{"formula": "tetragonal MnPd2Au", "sg": "P4/mmm", "xc": "PET-OMat-S (machine-learned potential)", "GH [GPa]": 54.59, "VRH Young's modulus [GPa]": 144.6, "elastic constant C11 [GPa]": 188.9, "elastic constant C12 [GPa]": 98.71, "elastic constant C13 [GPa]": 120.8, "elastic constant C33 [GPa]": 180.1}
{"formula": "L12 PdCu3", "sg": "Pm-3m", "case": "(3 1 1)-oriented surface, 5.5-Å-thick slab", "xc": "DFT-HSE06", "remark": "doubtful", "work function Φ [eV]": 4.37}
{"formula": "Hf2ZrCoCu2Al3", "sg": "Amm2", "xc": "DFT-PBEsol", "V/N [Å3/atom]": 15.7}
{"formula": "V4W4Sn", "sg": "Imm2", "xc": "MS0", "density of states N(E) averaged over approximately EF ± 0.4 eV [states/eV per atom]": 0.885}